First-principles data

Ir5Rh5Fe2 (P-1) | r2SCAN | largest sphere-integrated spin magnetic moment 3.25 μB
Pr(NH2SO3)3·2H2O (P-1) | r2SCAN+rVV10 (remark: 4f levels left out) | formation energy relative to the convex hull 81 meV per atom | mass density 2.73 g/cc
C9H16O3 (P2_1) | r2SCAN+rVV10 | formation energy relative to the convex hull 113 meV per atom | crystal binding energy relative to isolated atoms 4.46 eV atom⁻¹ | mass density 1.28 g/cc
Ni4HoB (P6/mmm) | r2SCAN | imaginary part of the interband dielectric function at 3 eV 11 | imaginary part of the interband dielectric function at 5 eV 7.4